First-principles data

r2SCAN+rVV10 gives C13H9FN4O4 [P-1] an n-type DOS effective mass of 6.8 m_e, an effective density of states in the conduction band at room temperature of 4.5e+20 cm^-3, an energy separation to the next conduction band of 0.03 eV, a hole mass of 4.2 m_e, a m*_DOS,h of 4.1 m_e and an effective valence band density of states (300 K) of 2.1e+20 cm^-3. r2SCAN gives BaSrIrO4 [I4mm] a bare conduction-electron plasma energy E_p of 2.51 eV, a lowest unscreened intraband plasma energy over electric-field directions of 0.18 eV, an energy of the lowest plasmon mode of 1.31 eV, a width of the transparent window on the high-energy side of the plasmon of 0.70 eV, a solar absorptance of an opaque sample of 75 % and a VLT (10 nm film) of 82 %.